Calculated properties

[HISS] substitutional nitrogen impurity (N_O) in an amorphous oxide of In and Zn in the atomic ratio 1:5, O site with original O–Zn bond lengths of 1.96, 1.99, 2.01 and 2.09 Å, E_F at the CBM, referenced to ½N₂ and ½O₂ (remark: a learned potential made the glass; not checked against measurements, and a related check on crystals missed; a single hole may be bound too weakly; one site in one model): energy required to form the defect in charge state 0 = 4.77 eV
[r²SCAN+rVV10] initially bare Al(100), after adsorbing 25.1 O per nm², reaction O(g) → O(surface), 1.27 nm² cell (remark: this method missed its lab check; a rebuilt layer, which a real surface needn't reach): mean energy of reaction for building up this coverage from zero = -8.07 eV
[r²SCAN] amorphous Ga-Zn oxide (Ga:Zn = 5:1), O atom (bonded to 2 Ga and 1 Zn; to 3 Ga and 1 Zn without the defect; 2.82 Å from the defect) at interstitial H (charge -1; as a hydroxyl; nearest metals Zn at 2.4 Å, Ga at 2.4 Å, Ga at 2.9 Å, Ga at 3.1 Å and Ga at 3.6 Å) (remark: such values missed their lab check; a learned potential made the glass; metals trap two of the electrons, and in HSE06 such forms are almost never as stable as charge +1; includes a lasting rearrangement of the glass): ¹⁷O quadrupolar coupling constant C_Q = 5.60 MHz, electric-field-gradient (EFG) asymmetry η = 0.40
[r²SCAN ΔSCF on r²SCAN+rVV10 geometries] clean (101̄0)-oriented AlN surface, Cl atom (bonded to Al of the surface) of reacted BCl3 (split into BCl2 (on Al and N) and Cl (on Al)), adsorbed at a surface density of 1.08 × 10¹⁴ per cm² (remark: its lab check passed, but had no case like this; other products may be lower): Cl 2p3/2 BE (vs. E_vac of the adsorbate-free surface, one-point calibration to experiment) = 202.96 eV
[HSE] wurtzite-structure GaN containing 4.17 at.% lithium and 8.33 at.% silicon relative to total cations, relaxed lattice parameters and positions (zero stress), one Ga₄₂Si₄Li₂N₄₈ SQS, no configurational averaging (remark: the same calculation in r2SCAN+rVV10 missed its lab check): high-frequency dielectric constant perpendicular to the c axis = 4.97, optical dielectric constant along the c-axis = 5.10
[r²SCAN] Ga₀.₇₅Sc₀.₂₅N (wurtzite), In content 16.7% of cation sites, no applied stress, one quasirandom Ga₂₈Sc₁₂In₈N₄₈ supercell, single-domain homogeneous reversal by way of the h-BN-type structure (remark: the same calculation in r2SCAN+rVV10 missed its lab check; real films switch at far lower fields): forward intrinsic coercive field (maximum-slope estimate from the switching path) = 24.1 MV/cm, intrinsic switching field from the maximum slope of the energy path, backward = 24.4 MV/cm
[r²SCAN+rVV10] O-deficient, Cd-doped monoclinic Hf₀.₅Zr₀.₅O₂ (P21/c), 3.12% of cation sites holding Cd and 1.56% of O sites empty for charge neutrality, relaxed lattice parameters and positions (zero stress), one Zr₁₆Hf₁₅CdO₆₃ SQS, no configurational averaging: mean Born charge of cadmium = 2.45 e, mean Born charge of hafnium = 5.16 e, mean Born charge of zirconium = 5.24 e, mean Born charge of oxygen = -2.60 e
[r²SCAN with half a core hole] amorphous InGaZnO4 of low density (4.75 g/cm³), O atom (neighbours Zn at 1.85 Å (which has 3 O), Ga at 1.86 Å (4 O), In at 2.19 Å (5 O)), defect-free, quenched sample 1, 1 eV broadening, energy scale calibrated to ZnO's measured peak (remark: such values missed their lab check; a learned potential made the glass): oxygen K-edge absorption peak energy (5th of 5 peaks) = 545.8 eV